DFT results

rev-vdW-DF2//r2SCAN+rVV10 run on initially bare rutile SnO2(110), after replacing 1.6 O per nm² by S, 1.29 nm² surface cell (remark: sensitive to the slab's thickness) finished: shift of the vacuum level from the unmodified surface (against the potential deep in the slab) = 0.01 eV
r2SCAN+rVV10 run on GaAs(110) + 5.9 H/nm² (adsorbed on the bare surface), 1.35 nm² surface cell (remark: this method missed its lab check on level shifts) finished: shift of the vacuum level from the unmodified surface (against the potential deep in the slab) = -0.16 eV
rev-vdW-DF2//r2SCAN+rVV10 run on Cl/Si0.5Ge0.5(100)-p(2×2) (buckled dimers) at 6.5 Cl nm⁻², from the clean surface, 1.23 nm² surface cell (remark: one random arrangement of the alloy; r2SCAN+rVV10 missed its lab check on level shifts) finished: shift of the vacuum level from the unmodified surface (against the potential deep in the slab) = 1.09 eV
HSE06//r2SCAN+rVV10 run on initially bare anatase TiO2(001), after adsorbing 0.8 HBr per nm², 1.28 nm² cell (remark: a rebuilt layer, which a real surface needn't reach; the starting surface has a lower form) finished: shift of the vacuum level from the unmodified surface (against the potential deep in the slab) = 0.60 eV
HSE06//r2SCAN+rVV10 run on surface formed by adsorbing HCl on bare MgO(100) at an areal density of 8.5 nm⁻², 1.41 nm² surface cell (remark: a rebuilt layer, which a real surface needn't reach) finished: shift of the vacuum level from the unmodified surface (against the potential deep in the slab) = 2.00 eV
RPBE//r2SCAN+rVV10 run on 1.6 O per nm² adsorbed on fully Cl-capped Ge(111) (one Cl on every topmost Ge), 1.25 nm² surface cell (remark: a rebuilt layer, which a real surface needn't reach; r2SCAN+rVV10 missed its lab check on level shifts) finished: shift of the vacuum level from the unmodified surface (against the potential deep in the slab) = 0.09 eV